DFT results

Compound  Space group  System  Functional  Remark  Result
clean InAs(111)B-(2×2) surface  -  reaction H2O(g) → OH* + H* (dissociative adsorption) at two atoms of one trimer (bare As and bare As), 1.92 nm² simulation cell  transition-state theory on HSE06-D3(BJ)//r2SCAN+rVV10  r2SCAN+rVV10 missed its lab check on barriers  common logarithm of the barrier-crossing frequency per free site, in s⁻¹, from the gas at 1 Torr and 400 °C -7.0; common logarithm of the barrier-crossing frequency per free site, in s⁻¹, from the gas at 1 Torr and 550 °C -5.2; common logarithm of the barrier-crossing frequency per free site, in s⁻¹, from the gas at 1 Torr and 700 °C -3.9; log10(k/s⁻¹) from the adsorbed state at 400 °C 0.0; log10(k/s⁻¹) from the adsorbed state at 550 °C 2.0
N1 Nb2  P3̄1m  Pd(N), most stable of the symmetry-inequivalent sites  r²SCAN  not checked against measurements  E_sol(Pd) vs. bulk Pd and N₂ 7.19 eV
surface-hydroxylated (0001) α-Al₂O₃ (areal density of bridging OH = 15.3 nm⁻²)  -  surface O atom (bonded to 2 Al, and to Cu of the adsorbate; accepting an H bond from O; 0.1 Å below the adsorbate-free surface's top heavy atom) beside the adsorbed product of the step O-H* + [Cu(iPr-amd)]2 → O-Cu2(iPr-amd)* + HiPr-amd (iPr-amd = N,N'-diisopropylacetamidinato), coverage 0.73 × 10¹⁴ cm⁻²  r2SCAN ΔSCF on r2SCAN+rVV10 geometries  its lab check passed, but had no case like this; the product may have lower forms  EB(O 1s) (adsorbate-free surface E_vac = 0, calibrated to one experimental line) 533.40 eV; O 1s binding energy shift relative to the substrate peak -0.84 eV; O 1s initial-state shift vs. the substrate line -0.65 eV; screening component of the substrate-referenced oxygen 1s binding-energy shift -0.19 eV
amorphous SiO₂ with a surface F coverage of 4.1 nm⁻²  -  etch step (*O)2SiF2 + HF(g) + H2O(g) → (*O)SiF3 + *OH + H2O(g) (HF breaking the Si-O back bond, with H2O as the proton's relay; once the site has reacted with 1 HF), attack on the 1.60 Å bond of the Si with pre-reaction bonds to F (1.56, 1.57 Å) and O (1.60, 1.60 Å), in a cell of 1.45 nm²  rev-vdW-DF2//r2SCAN+rVV10  not checked against measurements; one patch of a glass that a learned potential made; one site of one small amorphous model; the surface is metastable, as it has a lower form  E_coads (both molecules before reaction, negative when bound) -0.91 eV; E_rxn (non-interacting products minus non-interacting reactants) -0.63 eV; reaction energy ΔEr (free reactants to adsorbed products, desorption excluded) -1.14 eV; E_des of the gaseous product 0.51 eV